{"formula": "(0001)-oriented D019 Co₃Mo surface", "case": "6.0-Å-thick slab", "xc": "PBEsol", "work function [eV]": 5.10}
{"formula": "(001)-oriented Ru₂Cr surface", "sg": "C2/m", "case": "18.1-Å-thick slab", "xc": "LDA", "work function [eV]": 4.96}
{"formula": "(10-10)-oriented SnNiLa₃ surface", "sg": "P6₃/mmc", "case": "19.2-Å-thick slab", "xc": "HSE06", "work function [eV]": 2.97}
{"formula": "(11-20)-oriented ordered Y₂AgIn₀.₅Ga₀.₅ surface", "sg": "R-3m", "case": "7.7-Å-thick slab", "xc": "HSE06", "work function [eV]": 3.73}
{"formula": "(11-20)-oriented Al₂NiSr surface", "sg": "R3m", "case": "10.5-Å-thick slab", "xc": "r²SCAN", "work function [eV]": 3.42}
{"formula": "(110)-oriented Al₂ZnNi₃ surface", "sg": "P4/mmm", "case": "8.1-Å-thick slab", "xc": "PBEsol", "work function [eV]": 4.84}
{"formula": "(001)-oriented InAg₅Au₆ surface", "sg": "Immm", "case": "6.1-Å-thick slab", "xc": "AM05", "work function [eV]": 4.44}
{"formula": "(111)-oriented Ir₃W surface", "sg": "Pm-3m", "case": "8.9-Å-thick slab", "xc": "HSEsol", "work function [eV]": 5.59}